We ran GGA-PBE on ZrPdSi2 (space group P4/mmm) and found that its calculated band-gap energy is 0.00 eV. We ran B3LYP on NaLiC2 (space group Imm2) and found that its calculated band-gap energy is 5.30 eV.